Computed values

With r2SCAN, we obtain for a neutral $\mathrm{Vac_{Ga}}$ center in Sr$_{6}$RhGa$_{2}$ intermetallic (space group P31m, #157) (27 atoms per supercell, pure elements as reference) a defect formation energy of 1.25 eV.

Calculations on a neutral Cu vacancy (site 2 of 2) in La2Cu3Ge (space group Fmmm) (36-atom cell, from the pure elements) with PET-OMat-S (machine-learned potential) yield a defect formation energy of 0.81 eV.

With LDA, we obtain for a neutral $\mathrm{O_{i}}$ center in perovskite KTaO$_{3}$ (40 atoms per supercell, pure elements as reference) (remark: doubtful: it includes the strain energy of another functional's geometry) a defect formation energy of 1.26 eV.

With LDA, we obtain for a neutral $\mathrm{Sn_{i}}$ center in barium tin oxide BaSn$_{2}$O$_{3}$ (space group C2, #5) (36 atoms per supercell, pure elements as reference) (remark: doubtful: it includes the strain energy of another functional's geometry) a defect formation energy of 1.95 eV.

With MACE-MPA-0 (machine-learned potential), we obtain for a neutral $\mathrm{O_{i}}$ center in rock salt TaC (supercell size: 32 atoms, chemical potential limit: C-rich) a defect formation energy of 2.45 eV.

With revTPSS, we obtain for a neutral $\mathrm{Cu_{V}}$ center in copper vanadium sulfide Cu$_{3}$VS$_{4}$ (space group I$\bar{4}$2m, #121) (32 atoms per supercell, pure elements as reference) (remark: doubtful: it includes the strain energy of another functional's geometry) a defect formation energy of 2.83 eV.

Calculations on a neutral $\mathrm{Vac_{Ta}}$ center (next to 12 Fe and 4 Ta) in MgTa$_{3}$Fe$_{8}$ intermetallic (space group P3m1, #156) (36 atoms per supercell, pure elements as reference) with PET-OMat-S (machine-learned potential) yield a defect formation energy of 3.08 eV.

Calculations on a neutral $\mathrm{As_{S}}$ center (site 1 of 2) in La$_{4}$GeAsS$_{2}$ (space group P2/m, #10) (32 atoms per supercell, pure elements as reference) with MACE-MPA-0 (machine-learned potential) yield a defect formation energy of 1.48 eV.

With HSE06, we obtain for a neutral $\mathrm{Ge_{Si}}$ center (next to 2 Ge and 2 Si) in SiGe (space group R3, #146) (supercell size: 32 atoms, chemical potential limit: Ge-rich) (remark: doubtful: it includes the strain energy of another functional's geometry) a defect formation energy of 0.36 eV.

Calculations on a neutral $\mathrm{Vac_{Sr}}$ center in strontium lanthanum tin oxide Sr$_{2}$La$_{4}$Sn$_{3}$O$_{2}$ (space group I4/mmm, #139) (33 atoms per supercell, pure elements as reference) with r2SCAN yield a defect formation energy of 3.49 eV.

Calculations on a neutral $\mathrm{P_{Al}}$ center (site 1 of 2) in gallium aluminum phosphide GaAlP$_{2}$ (space group Pmm2, #25) (48 atoms per supercell, pure elements as reference) with PBEsol yield a defect formation energy of 2.87 eV.

With PET-MAD-S 1.6 (machine-learned potential), we obtain for a neutral B interstitial in CaTl3 (space group Pm-3m) (32-atom cell, Ca-rich) a defect formation energy of 2.24 eV.

With r2SCAN+SOC, we obtain for a neutral Ta vacancy (11-fold site) in a sheet of Ta2Te3 (30-atom cell, Ta-rich) (remark: doubtful: it includes the strain energy of another functional's geometry) a defect formation energy of 1.31 eV.

With r2SCAN, we obtain for a neutral $\mathrm{Rb_{i}}$ center in rubidium manganese selenide Rb$_{2}$Mn$_{3}$Se$_{4}$ (space group Ibam, #72) (36 atoms per supercell, pure elements as reference) (remark: not the ground state) a defect formation energy of 1.29 eV.

With PBEsol, we obtain for a neutral $\mathrm{Vac_{Sb}}$ center in palladium indium antimonide Pd$_{6}$InSb (space group P4/mmm, #123) (32 atoms per supercell, pure elements as reference) a defect formation energy of 3.82 eV.

With r2SCAN, we obtain for a neutral $\mathrm{Y_{Pt}}$ center (site 1 of 4) in Y$_{3}$Pt$_{8}$Cu intermetallic (space group Cm, #8) (36 atoms per supercell, pure elements as reference) (remark: doubtful: it includes the strain energy of another functional's geometry) a defect formation energy of 0.38 eV.